Simulation summary

| crystal | system | functional | remark | initial-state O 1s core-level shift (CLS) from the mean O binding energy in the defect-free film [eV] | initial-state contribution to the O 1s binding energy shift, referenced to the same atom with no defect present [eV] |
|---|---|---|---|---|---|
| In-Ga-O in the amorphous phase (In:Ga at. ratio 1:5) | O atom (bonded to 1 In and 3 Ga; 3.10 Å from the defect) at an O vacancy (charge +2; the missing O was bonded to 3 Ga; nearest metals Ga at 2.0 Å, Ga at 2.0 Å, Ga at 2.3 Å, Ga at 2.8 Å and Ga at 3.0 Å) | r²SCAN | not checked against measurements; a learned potential made the glass; without the cell's charged background, about 0.2 eV higher per unit of positive charge; with the core hole its sign may differ | 0.58 | 0.05 |